DFT results

Task: estimate the r2SCAN+rVV10 result for a single Cr atom adsorbed on Ag(100).
Answer: minimum adatom–Ag distance in the ground-state adsorption geometry 2.74 Å, had at the global-minimum site (zero at the clean surface's outermost atom) 1.80 Å, net Bader charge at the lowest-energy adsorption site 0.50 e and adatom local spin magnetic moment, magnitude, by Hirshfeld analysis at the energetically most favourable site 4.69 μ_B

Task: estimate the rev-vdW-DF2 on r2SCAN+rVV10 geometries result for one Sc atom on free-standing monolayer 1T-HfS2 with one S vacancy in the upper face (remark: the same calculation in r2SCAN+rVV10 missed its lab check; may not be converged).
Answer: ETS − E_free atom for penetration through the sheet -2.04 eV and saddle-point energy for permeation through the sheet, relative to an adatom on the pristine sheet 2.36 eV

Q: What does r2SCAN+rVV10 give for the etch step (*N)2SiF2 + FNO(g) → (*N)SiF3 + *N(NO) (FNO breaking the Si-N back bond; once the site has reacted with 1 HF; the site also has a dative bond to *NH2) on β-Si3N4(0001) at surface densities of 6.0 F nm⁻² and 6.0 NH nm⁻² (1.50 nm² supercell) (remark: one edge is a state of the slab's back)?
A: The pre-reaction highest occupied energy level of the slab with respect to vacuum is -6.47 eV and the vacuum-referenced lowest unoccupied eigenvalue of the slab prior to the step is -1.86 eV.

Task: estimate the r2SCAN on HSE06 geometries result for the complex formed by a scandium dopant on a hafnium site and a fluorine dopant on an oxygen site in HfZrO4 in Pc, No. 7 (polar orthorhombic phase, Hf and Zr in alternate (001) planes, charge +1, spin 1/2, on the O site with 2 Hf and 1 Zr at a mean 2.11 Å, about C1 symmetry, nucleus: Sc with 6 O at 2.07 to 2.25 Å and 1 F at 2.15 Å, part of the defect, 2.25 Å from the atom with the most spin) (remark: not checked against measurements; a lower, rearranged state exists).
Answer: nuclear quadrupole coupling constant of ⁴⁵Sc 16.6 MHz